Computed values

formula; symmetry; functional; result
trigonal Rb3Li2PuBr9; No. 164; r2SCAN+rVV10 shifted to the HSE06 gap; "refractive index at 589 nm (across c) 1.95; refractive index at 589 nm (along c) 2.10"
cubic Ti6IrSb; No. 200; DFT-r2SCAN; states at Fermi level with spin-orbit coupling 1.15 per eV per atom
monoclinic Cs2LiF3; No. 12; DFT-r2SCAN; "mean Bader charge (Cs) 0.90 e; mean Bader charge (Li) 0.90 e; mean Bader charge (F) -0.90 e"
SrAu6Zn; P4/mmm; DFT-r2SCAN; calculated band gap with spin-orbit coupling 0.00 eV
orthorhombic Co14NiGe; No. 38; DFT-r2SCAN; volume 10.8 Å³ per atom
triclinic Li6Ni5O10; No. 2; r2SCAN+U; "resistivity times mean free path along worst axis 392 ×10⁻¹⁶ Ω m²; spin polarisation of current 100 %"
Sc8CP3S3; R-3m; DFT-r2SCAN; "mean Bader charge (Sc) 1.61 e; mean Bader charge (C) -2.25 e; mean Bader charge (P) -1.95 e; mean Bader charge (S) -1.59 e"
tetragonal La2Pt3CuZn4; No. 115; DFT-r2SCAN; "width of hyperbolic range 0.00 eV; mean interband ε2 from 800 to 2500 nm 43"
monoclinic K2CdBe2S4; No. 12; DFT-r2SCAN; "energy above hull 45 meV/atom; cohesive energy 3.64 eV/atom; density 2.97 g/cm³"
tetragonal BaRhZn2Ge; No. 123; DFT-r2SCAN; "states at the Fermi level per eV per atom of its element (Ba 5d) 1.26; states at the Fermi level per eV per atom of its element (Rh 4d) 0.66; states at the Fermi level per eV per atom of its element (Zn 3d) 0.007; states at the Fermi level per eV per atom of its element (Ge 4s) 0.014; states at the Fermi level per eV per atom of its element (Ge 4p) 0.59"
La2Ru3; Fdd2; DFT-r2SCAN; "interband ε2 (3 eV) 21; interband ε2 (5 eV) 8.8"
Zr2CoSn2; C2/m; DFT-r2SCAN; largest spin moment within a sphere 1.24 μB
orthorhombic Mg5Rh6Si; No. 65; DFT-r2SCAN; "colour CIELAB (L*) 79; colour CIELAB (a*) 0.00; colour CIELAB (b*) 4; colour CIELAB (C*) 4"
orthorhombic TbScS3; No. 62; DFT-r2SCAN; formation energy -2.31 eV per atom
cubic ScTaCo4; No. 216; DFT-r2SCAN; states at the Fermi level 0.60 per eV per atom
orthorhombic Y2ZrNiCu2Al3; No. 38; DFT-r2SCAN; volume 17.9 Å³ per atom